r²SCAN ΔSCF on r²SCAN+rVV10 geometries run on hydroxylated hexagonal La2O3(0001), with 10.0 OH per nm², surface O atom (bonded to H and 3 La, and to Mo of the adsorbate; donating an H bond to Cl; 0.1 Å below the adsorbate-free surface's top heavy atom) beside intact adsorbed MoO2Cl2, coverage 0.83 per nm² (remark: its lab check passed, but had no case like this; one of several forms of this termination; the surface is metastable, as it has a lower form; partly dissociated, with a bond stretched by over 18%; the substrate's O line converged slowly; a bond of the surface opens) finished: O 1s XPS shift due to initial-state effects, measured from the substrate's own peak = 1.30 eV
r²SCAN ΔSCF on r²SCAN+rVV10 geometries run on OH-terminated α-cristobalite SiO2(101) bearing 4.9 single Si–OH groups per square nanometer, O atom (in Cl3HMoO2; bonded to H, O and Mo; donating an H bond to O) of the adsorbed product of the step O-MoCl4* + H2O2 → O-MoCl3(OOH)* + HCl (earlier: MoCl5 binds at O-H and loses Cl as HCl), θ = 0.61 nm⁻² (remark: not checked against measurements; the product may have lower forms) finished: ΔEB^IS(O 1s) with respect to O bound to H and O in gaseous H2O2 = 1.95 eV